Simulation summary

According to DFT-HSE06, trigonal Cl₆InKNi [P312, #149] has a magnitude of the largest Ni magnetic moment within atomic spheres of 1.70 μB.

At the r²SCAN+rVV10 level, trigonal CeCl₂GeLa [P3m1, #156] shows a hull distance of 0.0 meV per atom, a cohesive energy Ec of 5.01 eV per atom and a crystal density of 4.88 g/cc.

According to r²SCAN+U, tetragonal AsCa₂FeO₆ [P4mm, #99] has a computed VBM–CBM gap of 2.68 eV.

At the DFT-r2SCAN level, tetragonal O₁₂P₄Rb₂Sr [I-4, #82] shows a hull distance of 0.0 meV per atom, a cohesive energy Ec of 5.28 eV per atom and a crystal density of 3.20 g/cc.

At the DFT-HSE06 level, rhombohedral K₄La₃S₈Sc [R-3m, #166] shows a computed VBM–CBM gap of 3.12 eV.

According to DFT-r2SCAN, tetragonal AuIn₂PdSr [P4/nmm, #129] has a lightness in the CIE L*a*b* color space of 86, a CIE 1976 a* coordinate of 0.00, a CIE 1976 b* coordinate of 10 and a C* (CIELAB color) of 10.

At the r²SCAN+U level, triclinic ferric metaphosphate [P-1, #2] shows a maximum sphere-projected spin moment of 4.01 μB.

At the r²SCAN+rVV10 level, orthorhombic Cl₅Cs₂ORh [Cmcm, #63] shows an electron DOS effective mass of 19 mₑ, a conduction band effective density of states Nc at 300 K of 2.2e+21 cm^-3, an energy distance to the next-lowest conduction band with the same spin orientation of 0.00 eV, an effective hole mass of 28 mₑ, a density-of-states mass md* for holes of 16 mₑ and an effective density of states for holes at T = 300 K of 1.6e+21 cm^-3.

At the DFT-r2SCAN level, monoclinic AsC₂Sc₆Se₃ [C2/m, #12] shows a shear modulus G of 74.2 GPa, a Young's modulus of 180 GPa, a negative ratio of transverse to axial strain of 0.21, a crystal density of 4.72 g/cc, an incompressibility K of 105 GPa and a Ranganathan–Ostoja-Starzewski anisotropy index of 0.08.

At the r²SCAN+rVV10 level, monoclinic C₁₂H₂₄CaCl₂N₆O₇ [C2, #5] shows a 2p orbital population per C atom (occupied states) of 2.6, a mean energy of the filled carbon 2p states measured from the valence band edge of -5.33 eV, a 2p orbital population per O atom (occupied states) of 4.9, a mean energy of the filled oxygen 2p states measured from the valence band edge of -3.65 eV, a 2p orbital population per N atom (occupied states) of 3.7 and a mean energy of the filled nitrogen 2p states measured from the valence band edge of -5.84 eV.

According to DFT-HSE06, monoclinic C₂₀H₁₀O₂ [C2/c, #15] has a computed smallest direct gap of 2.55 eV and a computed SOC-corrected band gap of 2.55 eV.

According to r²SCAN+rVV10, triclinic C₁₄H₁₀FN₃O [P-1, #2] has a principal EFG component Vzz at the O site of -12.8 ×10²¹ V/m², an asymmetry parameter η of the O EFG tensor of 0.55, an unsigned quadrupole coupling constant (QCC) of O of 7.95 MHz, a highest NQR transition frequency for O of 2.26 MHz, a principal EFG component Vzz at the F site of 27.4 ×10²¹ V/m² and an asymmetry parameter η of the F EFG tensor of 0.14.

According to r²SCAN+rVV10, monoclinic La₄PSeTe₂ [P2/m, #10] has a stiffness coefficient c46 of 24.2 GPa.

At the DFT-r2SCAN level, Mg3Ag6In2 [C2/m] shows a Bader volume averaged over Mg sites of 6.5 Å3, a Bader volume averaged over Ag sites of 24.0 Å3 and a Bader volume averaged over In sites of 23.6 Å3.

According to DFT-HSE06, monoclinic Cl₈Na₂NpPb [P2/m, #10] has a computed smallest direct gap of 2.14 eV.

At the r²SCAN+rVV10 shifted to the HSE06 gap level, monoclinic SeTe₂Zn₃ [Cc, #9] shows a static index of refraction (electronic only) of 2.66, a high-frequency dielectric constant of 7.08, a RI at 589 nm of 2.92, a long-wavelength birefringence of 0.003, a birefringence at 589 nm of 0.013 and a direct optical absorption onset E_onset at 1 μm⁻¹ of 2.30 eV.

According to r²SCAN+U, triclinic F₆NbV [P-1, #2] has an electron DOS effective mass of 14 mₑ, a conduction band effective density of states Nc at 300 K of 1.3e+21 cm^-3, an energy distance to the next-lowest conduction band with the same spin orientation of 0.00 eV, an energy of the opposite-spin conduction band minimum above the CBM of 0.55 eV, an effective hole mass of 6.0 mₑ and a density-of-states mass md* for holes of 5.8 mₑ.

At the DFT-r2SCAN level, La2Co3Ni [R-3m] shows a density of states at the Fermi level of 0.57 per eV per atom.

At the r²SCAN+rVV10 level, triclinic C₁₅H₁₇BrO₃S [P-1, #2] shows a hull distance of 179 meV per atom, a cohesive energy Ec of 4.75 eV per atom and a crystal density of 1.70 g/cc.

At the DFT-r2SCAN level, orthorhombic Mo₃Ni [Cmmm, #65] shows a real relative permittivity (n² − k²) at 633 nm of -1.4 and an imaginary dielectric function ε2(633 nm) of 34.

At the DFT-r2SCAN level, Ti2Ni4Cu3 [P-3m1] shows a density of states at the Fermi level of 0.46 per eV per atom.

According to DFT-r2SCAN, orthorhombic CoZr₃ [Pnma, #62] has a density of states at the Fermi level of 1.21 per eV per atom.

At the DFT-r2SCAN level, hexagonal AuCa₃In₃Sn₂ [P-62m, #189] (remark: metallic, and in good metals electrons carry most of the heat) shows a Pugh ratio (K/G) of 1.57, a speed of sound (longitudinal) of 3.86 km/s, a transverse wave speed cT of 2.27 km/s, an average sound speed v_avg of 2.51 km/s, a Debye temperature TD of 253 K and a minimal lattice thermal conductivity (k_min) of 0.53 W/(m K).

According to r²SCAN+U, Ra2YCr3O8 [P4/mmm] has a formation energy per atom of -2.71 eV per atom.

According to DFT-r2SCAN, orthorhombic Hf₅Sb₃ [Pnma, #62] has a formation energy per atom of -0.54 eV per atom.

According to DFT-HSE06, monoclinic AgFrPS₃ [C2/m, #12] has a computed VBM–CBM gap of 3.08 eV.

At the DFT-r2SCAN level, Fe3B4 [Immm] shows an imaginary dielectric function ε2 (interband only) at 3 eV of 13 and an imaginary dielectric function ε2 (interband only) at 5 eV of 10.

According to DFT-r2SCAN, orthorhombic PSc₃ [Pnma, #62] (remark: metallic, and in good metals electrons carry most of the heat) has a Pugh ratio (K/G) of 1.52, a speed of sound (longitudinal) of 6.62 km/s, a transverse wave speed cT of 3.92 km/s, an average sound speed v_avg of 4.35 km/s, a Debye temperature TD of 472 K and a minimal lattice thermal conductivity (k_min) of 1.1 W/(m K).

At the DFT-r2SCAN level, orthorhombic Co₅SnY₁₂ [Immm, #71] shows a nearest-neighbour Co–Co distance of 2.16 Å, a shortest Y–Co distance of 2.75 Å and a shortest Y–Sn distance of 3.41 Å.

At the r²SCAN shifted to the HSE06 gap level, trigonal zinc(II) sulfide [P3m1, #156] shows a direct optical absorption onset E_onset at 1 μm⁻¹ of 3.42 eV, a computed onset–gap separation (E_onset − E_gap) of 0.03 eV, a direct optical absorption onset E_onset at 10 μm⁻¹ of 4.60 eV, a coefficient of direct absorption for 589 nm light of 0.00 per μm and a limiting efficiency of a 0.5-micrometre-thick solar cell based on the direct absorption spectrum of 1.6 %.

According to r²SCAN+rVV10, Tl2AcNpSe4 [P2/m] has a net magnetic moment μ of 0.00 μ_B/atom.

According to r²SCAN+rVV10, monoclinic BaSe₄SiSr [P2₁/m, #11] has a bulk modulus B0 of 32 GPa.